Calculated properties

HSE06 gives near-interface V_P, fully strained (pseudomorphic) In₀.₅Ga₀.₅As on InP(001) (8.2 Å from the interface 1 plane, in InP, coordinated to 4 In) (remark: one site in one model; one charge is only metastable; this method missed its lab check) a vertical level above valence band of In0.5Ga0.5As (charge +1 to 0) of 1.10 eV, a relaxation energy after the vertical transition (charge +1 to 0) of 0.42 eV, a vertical level above valence band of In0.5Ga0.5As (charge 0 to +1) of 0.35 eV, a relaxation energy after the vertical transition (charge 0 to +1) of 0.32 eV and a mass-weighted displacement ΔQ between the charge states (+1/0) of 8.7 amu^½ Å. HSE06 predicts that interstitial H near the interface of Al2O3 on In0.5Ga0.5As(110) (0.2 Å into the amorphous Al2O3 from interface 2, the lower (110) face of In0.5Ga0.5As against Al2O3, bonded to 1 As at charge +1, bonded to 1 Al + 1 Ga at charge -1) (remark: one site in one model; a metastable level; includes a wider rearrangement of the stack; the H stays a proton, with its electrons on the stack's own atoms; this method missed its lab check; includes rebonding) has a vertical level above valence band of In0.5Ga0.5As (charge 0 to -1) of 1.34 eV, a relaxation energy after the vertical transition (charge 0 to -1) of 1.32 eV and a mass-weighted displacement ΔQ between the charge states (0/-1) of 30.1 amu^½ Å.